Calculated properties

Within HSE06 on r2SCAN+rVV10 geometries, (Lu, Ta)-codoped t-Hf₀.₅Zr₀.₅O₂ (P42/nmc) with dopants on 6.25% and 6.25% of cation sites, respectively (fully relaxed, single Hf₁₄Zr₁₄Lu₂Ta₂O₆₄ SQS) (remark: the same calculation in r2SCAN+rVV10 missed its lab check) is found to have a total energy relative to the ferroelectric orthorhombic phase (Pca21) of 44.1 meV per formula unit.
P21/c-phase HfO₂ doped with silicon (6.25% of cations) and containing uncompensated oxygen vacancies (1.56% of oxygen sites) (fully relaxed, single Hf₃₀Si₂O₆₃ SQS) was studied in r2SCAN+rVV10 (remark: not checked against measurements), where its total energy relative to the ferroelectric orthorhombic phase (Pca21) equals -46.2 meV per formula unit.
Within PBEsol, antipolar orthorhombic (Pbca) Hf0.5Zr0.5O2 with Ce on 9.38% of the cation sites (stress-free, one quasi-random Zr15Hf14Ce3O64 cell) (remark: not checked against measurements) is found to have a total energy relative to the ferroelectric orthorhombic phase (Pca21) of -8.0 meV per formula unit.
antipolar orthorhombic (Pbca) Hf0.5Zr0.5O2 (stress-free, one quasi-random Hf16Zr16O64 cell) was studied in HSE06 on r2SCAN+rVV10 geometries (remark: not checked against measurements), where its total energy relative to the ferroelectric orthorhombic phase (Pca21) equals -10.5 meV per formula unit.
Within r2SCAN, the tetragonal (P42/nmc) phase of HfO₂ doped with Co on 9.38% of cation sites, with 4.69% of the O sites vacant for charge compensation (fully relaxed, single Hf₂₉Co₃O₆₁ SQS) (remark: the same calculation in r2SCAN+rVV10 missed its lab check; the tetragonal cell is distorted, and is tetragonal only on average) is found to have a total energy relative to the ferroelectric orthorhombic phase (Pca21) of -22.9 meV per formula unit.
Within LDA, monoclinic (P21/c) ZrO2 with Ti on 3.12% of the cation sites (stress-free, one quasi-random Zr31TiO64 cell) (remark: not checked against measurements) is found to have a total energy relative to the ferroelectric orthorhombic phase (Pca21) of -41.3 meV per formula unit.
Within HSE06 on r2SCAN+rVV10 geometries, the tetragonal (P42/nmc) phase of Hf₀.₅Zr₀.₅O₂ doped with Yb on 12.5% of cation sites, with 3.12% of the O sites vacant for charge compensation (fully relaxed, single Hf₁₄Zr₁₄Yb₄O₆₂ SQS) (remark: the same calculation in r2SCAN+rVV10 missed its lab check) is found to have a total energy relative to the ferroelectric orthorhombic phase (Pca21) of -10.2 meV per formula unit.
Within LDA, antipolar orthorhombic (Pbca) HfO₂ doped with 9.38 cat.% Ce (fully relaxed, single Hf₂₉Ce₃O₆₄ SQS) (remark: not checked against measurements) is found to have a total energy relative to the ferroelectric orthorhombic phase (Pca21) of -12.2 meV per formula unit.
Within LDA, P42/nmc HfO₂ containing 6.25 cation% Mo and compensating cation vacancies on 3.12% of the cation sites (fully relaxed, single Hf₂₉Mo₂O₆₄ SQS) (remark: the same calculation in r2SCAN+rVV10 missed its lab check; the tetragonal cell is distorted, and is tetragonal only on average) is found to have a total energy relative to the ferroelectric orthorhombic phase (Pca21) of 28.6 meV per formula unit.
Within HSE06 on r2SCAN+rVV10 geometries, vacancy-compensated Be-doped HfO₂ in the antipolar Pbca structure, 3.12% Be on cation sites, 1.56% V_O on O sites (fully relaxed, single Hf₃₁BeO₆₃ SQS) (remark: not checked against measurements) is found to have a total energy relative to the ferroelectric orthorhombic phase (Pca21) of -4.3 meV per formula unit.
antipolar orthorhombic (Pbca) ZrO₂ doped with 9.38 cat.% Ti (fully relaxed, single Zr₂₉Ti₃O₆₄ SQS) was studied in r2SCAN+rVV10 (remark: not checked against measurements), where its total energy relative to the ferroelectric orthorhombic phase (Pca21) equals -6.2 meV per formula unit.
O-deficient antipolar orthorhombic (Pbca) Hf₀.₂₅Zr₀.₇₅O₂ with 3.12% of the O sites vacant, uncompensated (fully relaxed, single Zr₂₄Hf₈O₆₂ SQS) was studied in PBEsol (remark: not checked against measurements), where its total energy relative to the ferroelectric orthorhombic phase (Pca21) equals -15.3 meV per formula unit.
Within HSE06 on r2SCAN+rVV10 geometries, antipolar orthorhombic (Pbca) ZrO₂ co-doped with 9.38 cat.% Al and 9.38 cat.% V (fully relaxed, single Zr₂₆Al₃V₃O₆₄ SQS) (remark: not checked against measurements; the polar phase is strongly distorted) is found to have a total energy relative to the ferroelectric orthorhombic phase (Pca21) of 56.0 meV per formula unit.
Within HSE06 on r2SCAN+rVV10 geometries, O-deficient, Sr-doped monoclinic HfO₂ (P21/c), 3.12% of cation sites holding Sr and 1.56% of O sites empty for charge neutrality (fully relaxed, single Hf₃₁SrO₆₃ SQS) (remark: not checked against measurements) is found to have a total energy relative to the ferroelectric orthorhombic phase (Pca21) of -57.0 meV per formula unit.
P21/c-phase ZrO₂ doped with tin (3.12% of cations) and containing uncompensated oxygen vacancies (1.56% of oxygen sites) (fully relaxed, single Zr₃₁SnO₆₃ SQS) was studied in r2SCAN (remark: not checked against measurements), where its total energy relative to the ferroelectric orthorhombic phase (Pca21) equals -36.7 meV per formula unit.
monoclinic (P21/c) Hf0.5Zr0.5O2 with Al on 12.5% of the cation sites, Ge on 6.25% of the cation sites and compensating vacancies on 3.12% of the O sites (stress-free, one quasi-random Hf13Zr13Al4Ge2O62 cell) was studied in PBEsol (remark: not checked against measurements; the polar phase is strongly distorted), where its total energy relative to the ferroelectric orthorhombic phase (Pca21) equals -76.1 meV per formula unit.